First-principles data

Li2TeI6 (R-3) / rVV10 / B_0: 17 GPa
ordered In0.25Ga0.75P0.75Sb0.25 (P3m1) / PET-MAD-S 1.6 (machine-learned potential) / B_0: 66 GPa
LaPdGe2Sn (I4mm) / PBEsol / B_0: 92 GPa
RbZn4P3 (R-3m) / PET-OMat-S+D3(BJ) (machine-learned potential) / B_0: 55 GPa
MgLaCu2P2 (P-3m1) / PBEsol / B_0: 93 GPa
ordered K0.5Li0.5CuBr2 (I222) / PBEsol / B_0: 12 GPa
Ni3In2Sn (P6/mmm) / HISS / B_0: 126 GPa
PbFCl-type lanthanum fluorosulfide / PET-OMAD-S (machine-learned potential) / B_0: 82 GPa
TiPd2In (Fm-3m) / r2SCAN / B_0: 159 GPa
CdHg2Te3 (Cmc2_1) / SevenNet-l3i5 (machine-learned potential) / B_0: 34 GPa
cadmium silicon arsenide (CdSiAs2) (P-4m2) / PBEsol / B_0: 65 GPa
Ca3SnTe4 (Pm-3m) / PBEsol / B_0: 42 GPa
Cs2MgPbSe4 (I-42m) / PET-OMAD-S (machine-learned potential) / B_0: 19 GPa
ZrPbO4 (I4_1md) / MACE-MPA-0 (machine-learned potential) / B_0: 147 GPa
W3Si5Ge (C2) / PBEsol / B_0: 226 GPa
Mg3Au3Ge (R-3m) / PET-MAD-S 1.6 (machine-learned potential) / B_0: 73 GPa